Q: What does GGA-PBEsol give for a substitutional copper dopant in face-centered cubic platinum (remark: this method missed its lab check)?
A: The change in defect formation energy at -1.5% volumetric strain under hydrostatic deformation is -90 meV, the change in defect formation energy at +1.5% volumetric strain under hydrostatic deformation is 81 meV, the strain-induced change in formation energy, (111) biaxial strain of -2% is -96 meV, the strain-induced change in formation energy, (111) biaxial strain of +2% is 88 meV, the ΔEf at -1% strain under uniaxial stress along [100] is -10 meV and the ΔEf at +1% strain under uniaxial stress along [100] is 9 meV.

Task: estimate the LAK on r2SCAN geometries result for a Zn atom (neighbours O at 1.95, 1.96, 2.04 and 2.25 Å; nearest metal Zn at 2.64 Å; 1.75 Å from the defect) at an O vacancy (charge +1; the missing O was bonded to 2 In and 1 Zn; nearest metals Zn at 1.8 Å, In at 2.2 Å, In at 2.3 Å, Zn at 3.2 Å and Zn at 3.3 Å) in amorphous ternary oxide containing indium and zinc in a mole ratio of 1 to 3 (remark: a learned potential made the glass; it may ionize in a larger cell; this form is never the stable one in HSE06).
Answer: Ns↑ − Ns↓ in the atom's PAW sphere 0.001 electrons, l = 1 projected spin population in the atom's PAW augmentation sphere 0.006 electrons and d-orbital spin population in the atom's PAW sphere 0.014 electrons